crystal; space group; system; functional; remark; result; expt.
Mn3FeCo2Ni2; C222, No. 21; -; PBEsol; doubtful; mean distance from Fe to its 12 nearest neighbours 2.468 Å; -
NaGaAs; C2/m, No. 12; -; rVV10; -; lowest optical phonon at the zone centre (negative if imaginary) 73.76 cm⁻¹; -
Rh10NiPt; I4/mmm, No. 139; -; PBEsol; -; bulk modulus 287 GPa; -
In2AlP2Sb; P3m1, No. 156; lattice parameters set to In2AlP2As values; PBEsol; -; computed band gap 0.5 eV; -
YSc2N; R-3m, No. 166; -; MACE-MPA-0 (machine-learned potential); -; volume 20 Å³/atom; -
Sc6O; P-31m, No. 162; -4.5% strain applied along the [0001] axis; r2SCAN-L; -; "density of states within about 0.2 eV of the Fermi level 1.389 states/eV per atom; energy relative to the unstrained cell 17.59 meV/atom; uniaxial stress, positive in tension -5.763 GPa"; -
Sn2Ge4SiC; Fmm2; -; HSE06; without LO-TO splitting; highest zone-center phonon 573 cm-1; -
Pt2AuIn; P4/mmm; -; HISS; -; bulk modulus 196 GPa; -
CaHN; I4mm; -; r2SCAN; without LO-TO splitting; highest zone-center phonon 3385 cm-1; -
ZnO (zinc oxide); P3m1, No. 156; -; GW (G₀W₀@HSE06); -; computed band gap 3.1 eV; ZnO (hexagonal): band gap = 3.3 eV (4 K, direct)
CaS3 (calcium trisulfide); Aea2, No. 41; (001) biaxial strain, ε = -1.5%; r2SCAN; -; "longest distance from S to its first shell of neighbours 2.072 Å; strain normal to the (001) plane 1.631 %"; -
ordered AlTe0.5Se0.5; R3m, No. 160; lattice parameters set to Ga2TeSe values; evGW@r2SCAN; -; computed band gap 1.8 eV; -